Calculated properties

With r2SCAN + spin-orbit coupling, we obtain for ordered Cd₀.₅Zn₀.₅Se₀.₅S₀.₅ (P3m1) (remark: The undoped crystal's own electrons and holes change the coefficient by 10 μV/K or more up to 10¹⁸ per cm³ at 900 K, and the second set's often at heavier doping and lower temperature too. Those values hang on the gap, and on giving electrons and holes the same relaxation time. r2SCAN usually makes a gap too narrow. HSE06 gives these bands a gap of 1.53 eV) an a-axis electrical conductivity per relaxation time σ/τ of the undoped material at 600 K of 0.00016 ×10¹⁸ per Ω m s, an a-axis electrical conductivity per relaxation time σ/τ of the undoped material at 900 K of 0.0084 ×10¹⁸ per Ω m s, a c-axis electrical conductivity per relaxation time σ/τ of the undoped material at 600 K of 0.00013 ×10¹⁸ per Ω m s and a c-axis electrical conductivity per relaxation time σ/τ of the undoped material at 900 K of 0.0073 ×10¹⁸ per Ω m s. With r²SCAN, we obtain for BiAsO4 (P21/c) (at 300 K) an intragranular κ_lat along the a axis (grain size 100 nm) of 1.5 W/(m·K), a single-grain lattice thermal conductivity κl (b axis, 100 nm grain) of 1.0 W/(m·K) and a κL ∥ c (within one 100 nm grain) of 1.4 W/(m·K). With HSE06, we obtain for Ruddlesden-Popper K₃Zn₂F₇ an ε_inf of 2.09, a refractive index of 1.45, a Δn of 0.005, an electronic zero-frequency reflectivity R(0) of 0.033 and an electronic polarisability of 11.0 Å³ per formula unit. Calculations on Bi1 Mg1 O5 V1 (P2₁/c) (600 K) with r²SCAN yield a median mean free path of heat-carrying phonons of 20 nm, a median vg of heat-carrying phonons of 2.5 km s⁻¹ and a median heat-carrier lifetime of 7.5 ps. Calculations on Al1 As1 O4 (Cmmm) with r²SCAN yield an O rms displacement from equilibrium along a, ⟨u_a²⟩^(1/2), at 298 K of 0.060 angstrom, a r.m.s. amplitude of vibration of oxygen parallel to the b axis at 298 K of 0.065 angstrom and a 298 K rms displacement ⟨u_c²⟩^(1/2) of oxygen atoms of 0.054 angstrom. With r2SCAN+rVV10, we obtain for S8 Sb3 Ta1 (R3̄m) (remark: without LO-TO splitting) a highest phonon wavenumber at q = 0 (without LO–TO splitting) of 357 cm⁻¹. Measurements on CdSe (P63mc) find an electronic permittivity of 6.4. With r²SCAN, we obtain for cubic CdSe (F4̄3m) a rate of change of band-gap energy with temperature at 300 K of -0.37 meV/K, a zero-point renormalization of the band gap of -56 meV, a ΔEg at 300 K relative to the static-lattice gap of -142 meV, a temperature-induced bandgap shift from 0 K to 300 K of -86 meV and an average ion-clamped dielectric constant of 6.50. With r2SCAN and r2SCAN+rVV10, we obtain for Na3YBr6 (P21/c) an ε(0) of 11.3. With r2SCAN+U, we obtain for denningite-type CuMnTe₄O₁₀ a vibrational free energy at 50 K of 62 meV atom⁻¹, a vibrational free energy at 100 K of 59 meV atom⁻¹, a vibrational free energy at 200 K of 47 meV atom⁻¹, a vibrational free energy at 298 K of 28 meV atom⁻¹, a vibrational free energy at 600 K of -69 meV atom⁻¹ and a vibrational free energy at 1000 K of -254 meV atom⁻¹. Calculations on O3 S1 Zn4 (I4̄2m) (300 K) with r²SCAN yield a lattice thermal conductivity κL in the a direction of 24 W/(m·K), a lattice thermal conductivity along the b axis of 24 W/(m·K) and a κL,c of 21 W/(m·K). Calculations on chalcopyrite CuAlSe₂ with r²SCAN yield an average linear coefficient of thermal expansion (CTE) at 100 K of 4.6 10⁻⁶/K, an average linear coefficient of thermal expansion (CTE) at 200 K of 7.8 10⁻⁶/K, an average linear coefficient of thermal expansion (CTE) at 300 K of 8.8 10⁻⁶/K, an average linear coefficient of thermal expansion (CTE) at 400 K of 9.2 10⁻⁶/K, an average linear coefficient of thermal expansion (CTE) at 500 K of 9.4 10⁻⁶/K and an average linear coefficient of thermal expansion (CTE) at 700 K of 9.6 10⁻⁶/K. With r2SCAN+rVV10 and r2SCAN, we obtain for NdPdBi (F-43m) (remark: signs depend on the cell's orientation) a piezoelectric strain coefficient d14 of 7.1 pC/N. Calculations on F4 Pb1 Pd1 (I4/mcm) with r²SCAN yield a cv at 298 K of 0.341 J/(g K). Calculations on valence-band holes in ordered BaTe₀.₂S₀.₈ (C2/m) with HSE06 + spin-orbit coupling yield a S at carrier concentration 1e+18 cm⁻³ and T = 300 K of 524 μV/K, a S at carrier concentration 1e+19 cm⁻³ and T = 300 K of 330 μV/K, a S at carrier concentration 1e+20 cm⁻³ and T = 300 K of 158 μV/K and a S at carrier concentration 1e+21 cm⁻³ and T = 300 K of 27 μV/K. With r2SCAN+U, we obtain for Cl6 K2 Mn1 (Fm3̄m) a cv at 298 K of 0.611 J/(g K). With r²SCAN, we obtain for beta-HfMo₂O₈ (C2/c) a Hf rms displacement from equilibrium along a, ⟨u_a²⟩^(1/2), at 298 K of 0.061 angstrom, a r.m.s. amplitude of vibration of hafnium parallel to the b axis at 298 K of 0.067 angstrom, a 298 K rms displacement ⟨u_c²⟩^(1/2) of hafnium atoms of 0.062 angstrom, a Mo rms displacement from equilibrium along a, ⟨u_a²⟩^(1/2), at 298 K of 0.079 angstrom, a r.m.s. amplitude of vibration of molybdenum parallel to the b axis at 298 K of 0.085 angstrom and a 298 K rms displacement ⟨u_c²⟩^(1/2) of molybdenum atoms of 0.068 angstrom. Calculations on Er2CdS4 (Fd-3m) with r²SCAN yield an ωLO,max of 325 cm⁻¹. Calculations on Hf2 N2 S1 (Immm) (300 K) with r²SCAN yield a cubic-to-harmonic force ratio in percent at classical thermal displacements of 13, a % of heat-carrying phonon scattering from 4ph processes of 10 and a coherences' conductivity κC as a percentage of total lattice thermal conductivity of 1. With r²SCAN, we obtain for RhTaO4 (I41md) (remark: without LO-TO splitting) a highest phonon wavenumber at q = 0 (without LO–TO splitting) of 837 cm⁻¹. With r2SCAN+U+rVV10, we obtain for Fr2VCl6 (I4/mmm) (remark: without LO-TO splitting) a highest phonon wavenumber at q = 0 (without LO–TO splitting) of 328 cm⁻¹. Calculations on Ge1 Mg6 Sn2 (Immm) (300 K) with r²SCAN yield a lattice thermal conductivity κL in the a direction of 5.6 W/(m·K), a lattice thermal conductivity along the b axis of 5.3 W/(m·K) and a κL,c of 5.0 W/(m·K). With r2SCAN and r2SCAN+rVV10, we obtain for CdSbP (C2) an ε(0) of 21.4. Calculations on Sr2CoInO5 (Cmc21) with r2SCAN+U yield a Sr phonon band center of 147 cm⁻¹, a Co phonon band center of 222 cm⁻¹, an In phonon band center of 167 cm⁻¹ and an O phonon band center of 378 cm⁻¹. With r²SCAN, we obtain for YNiSi3 (Cmmm) a SC gap of 0.19 meV, a relative spread of the superconducting gap of 140 %, a London penetration depth λL of 57 nm, a ξ of 510 nm, an electronic specific heat coefficient γ including electron-phonon enhancement of 4.1 mJ/(K² mol of formula units) and a Fermi-level density of states g(EF) summed over spin of 0.23 per eV per atom.